First-principles data

BeHg3Se2Te2 [Cmm2]
functional: LDA
remark: doubtful: it includes the strain energy of another functional's geometry
heat of formation: -0.23 eV/atom

ZrSnO₄ [I4₁md]
functional: MS1
heat of formation: -2.64 eV/atom

In₂GaAlSb₄ [Cm]
functional: r²SCAN
heat of formation: -0.22 eV/atom

Ba₂SnNbO₆ [Fm3̄m]
functional: OFR2
heat of formation: -2.61 eV/atom

barium pyroarsenate [Imma]
functional: TM
remark: doubtful: it includes the strain energy of another functional's geometry
heat of formation: -1.90 eV/atom

AgInGa₄Te₂S₂Se₄ [P2]
functional: r²SCAN+D4
heat of formation: -0.59 eV/atom

PbSi3Ge8 [P1]
functional: LDA
remark: doubtful: it includes the strain energy of another functional's geometry
heat of formation: 0.08 eV/atom

SnAuAgIn [P42/mmc]
functional: GGA-PBEsol
heat of formation: -0.02 eV/atom

HfWO4 [I41md]
functional: SOGGA
heat of formation: -2.60 eV/atom

SrAuSi [P6̄m2]
functional: rev-vdW-DF2
heat of formation: -0.67 eV/atom

IrCu₈ [I4/mmm]
functional: HSE
heat of formation: 0.06 eV/atom

titanium orthosilicate [Cmmm]
functional: vdW-DF2
remark: doubtful: it includes the strain energy of another functional's geometry
heat of formation: -2.92 eV/atom

MgNbRuNi [F-43m]
functional: rMS-RPBEl
heat of formation: -0.16 eV/atom

Sn₃S₄Se₂ [P3m1]
functional: LDA
remark: doubtful: it includes the strain energy of another functional's geometry
heat of formation: -0.44 eV/atom

In₃GaBi₄S₄ [P1]
functional: BEEF-vdW
heat of formation: -0.37 eV/atom

CaMn₂NAs [Cmcm]
functional: mBEEF
remark: not the ground state; doubtful: it includes the strain energy of another functional's geometry
heat of formation: -0.56 eV/atom

InGa₃BAs₅ [R3m]
functional: PET-OMat-S (machine-learned potential)
heat of formation: -0.09 eV/atom

In₄BSb₅ [Imm2]
functional: r²SCAN+D4+SOC
heat of formation: -0.01 eV/atom

MnNi₂Pt₉ [P3̄m1]
functional: HSE
remark: doubtful
heat of formation: -0.37 eV/atom

NaAlSnSe₄ [I4̄]
functional: SCAN
heat of formation: -0.83 eV/atom

MgIn₅O₈ [F4̄3m]
functional: MACE-MPA-0 (machine-learned potential)
heat of formation: -1.81 eV/atom

InGa₆Sb₇ [I4̄m2]
functional: r²SCAN
heat of formation: -0.22 eV/atom

ZrV3Ru4 [Im-3m]
functional: RPA@PBEsol
remark: doubtful: it includes the strain energy of another functional's geometry
heat of formation: -0.33 eV/atom

HfTi₂S₆ [C2/m]
functional: rVV10
heat of formation: -1.51 eV/atom